First-principles data

DFT (PBEsol) predicts that monoclinic ordered Ta0.5Nb0.5N in C2, monoclinic has an average DOS within approximately ±0.4 eV of the Fermi level of 0.131 states/eV per atom.
revPBE gives monoclinic Hf2ZrTi3H6 in Pm, monoclinic an average DOS within approximately ±0.4 eV of the Fermi level of 0.589 states/eV per atom.
rSCAN predicts that Ta4NbC5 in R-3m has an average DOS within approximately ±0.4 eV of the Fermi level of 0.323 states/eV per atom.
DFT (PBE) predicts that a neutral P-on-Rh antisite defect in antifluorite dirhodium phosphide (24-atom cell) has an average DOS within approximately ±0.4 eV of the Fermi level of 0.330 states/eV per atom.